Simulation summary

| compound | case | method | remark | In(central)–As(leaving) Wiberg index | IAO atomic charge at the In centre [e] | charge of the departing As atom in the intrinsic atomic orbital basis [e] |
|---|---|---|---|---|---|---|
| initial TS of In–As bond oxidation in In(OH)$_2$(H$_2$O)–AsH$_2$ (InAs cluster model) by H$_2$O$_2$ in aqueous solution | 1 further explicit water, etchant at 1 mol/L, multistep oxidation; at this point: As-O forms and O-O breaks | ωB97M-V/SMD//B3LYP-D4 | probably too high, as this functional overestimates saddles with a long O-O bond | 0.82 | 1.33 | 0.01 |